First-principles data

* amorphous InGaZnO4 (a-InGaZnO4), Ga atom (neighbours O at 1.79, 1.89 and 1.96 Å; H at 1.61 Å; nearest metal Zn at 2.68 Å; 1.61 Å from the defect) at interstitial H (charge -1; as H on metal; nearest metals Ga at 1.6 Å, Zn at 1.7 Å, In at 2.9 Å, Zn at 3.0 Å and Zn at 3.5 Å): LAK on r²SCAN geometries (remark: such values missed their lab check; a learned potential made the glass; usually not the lowest form at this charge; includes a lasting rearrangement of the glass; the sign means little, as η is near 1) quadrupole coupling C_Q of ⁷¹Ga 26.2 MHz, field-gradient asymmetry η 0.90